[r2SCAN meta-GGA] CsCaHF2 in P4/mmm, Na on the Ca site, site fraction 1/6: ΔE_sub = 4.53 eV
[DFT (PBEsol)] CaLa9Y2 in P4/mmm, neutral Ca-on-La antisite (site 1 of 4), 24-atom simulation cell: DOS near E_F (about ±0.4 eV) = 1.438 states/eV per atom
[r2SCAN meta-GGA] vacancy-ordered double perovskite rubidium hexabromostannate(IV): average volume per atom = 34.6 Å^3/atom
[DFT (PBEsol)] TiPd2In in P63/mmc: bulk modulus B_0 = 152 GPa